First-principles data

DFT-r2SCAN gives Si substituting for Ge in Ca3Ru4Ge4 [I-43m] (1 in 12) a cell length a of 7.546 Å, an avg. dopant–NN distance (4 neighbors) of 2.369 Å and a relative variation of the volume per atom of -0.538 %.
DFT-r2SCAN predicts that the (100) surface of BaCuCoF6 [C2, No. 5] (8.4 Å film) has a max. atomic spin moment ms of 2.825 Bohr magnetons.
DFT-HSE06 predicts that the (11-20) surface of Na2SrO2 [P-3m1] (11.2 Å film) has a calculated Eg (direct) of 3.076 eV.
DFT-r2SCAN gives a neutral palladium vacancy defect (v(Pd)) in Sr3Pd2As3 [P21/m, No. 11] (32-atom cell, from the pure elements) a formation energy E_f of 0.85 eV.
r2SCAN+D3(BJ) predicts that a substitutional phosphorus impurity at the tellurium site (P(Te)) (site 6 of 7) in Zr3TiSeTe7 [P3m1, No. 156] (1 in 21) has a DOS near EF (about ±0.4 eV) of 0.339 states/eV per atom.
DFT-r2SCAN predicts that a substitutional lead impurity at the iron site (Pb(Fe)) (4-fold site) in Fe5B2Si [Fmmm, No. 69] (1 in 20) has a DOS near EF (about ±0.4 eV) of 0.571 states/eV per atom, a spin polarization near the Fermi level of -43.01 %, a total spin magnetic moment of the cell of 39.86 Bohr magnetons and a max. atomic spin moment ms of 2.554 Bohr magnetons.
DFT-PBEsol gives the (10-11) surface of Li2CaAg2P2 [R-3m, No. 166] (10.9 Å film) an ionization potential of 3.54 eV.
DFT (LDA) gives the (110) surface of TiNbVIr [F-43m, No. 216] (6.5 Å film) a DOS near EF (about ±0.2 eV) of 1.151 states/eV per atom.